Computed values

1. thorium silicide (ThSi2) in P6/mmm, (21-30) facet: r²SCAN+rVV10 surface energy γ 1.19 J m-2
2. calcium nickel boride (Ca3Ni7B2) in R-3m: r²SCAN formation energy -0.32 eV/atom
3. cesium tantalum nitride (CsTaN2) in I-42d: r²SCAN+rVV10 net magnetic moment μ 0.00 μB/atom
4. BiCdO2Cl in Cmcm: r²SCAN+rVV10 formation energy -1.37 eV/atom